Calculations on an O atom (bonded to 1 Ga and 3 Zn; 2.98 Å from the defect) at an O vacancy (charge 0; the missing O was bonded to 1 In, 1 Ga and 1 Zn; nearest metals In at 1.5 Å, Zn at 1.7 Å, Ga at 2.7 Å, Zn at 2.9 Å and Zn at 3.5 Å) in amorphous InGaZnO4 of low density (4.75 g/cm³) with LAK on r²SCAN geometries (remark: such values missed their lab check; a learned potential made the glass; includes a lasting rearrangement of the glass) yield a quadrupole coupling C_Q of ¹⁷O of 2.38 MHz.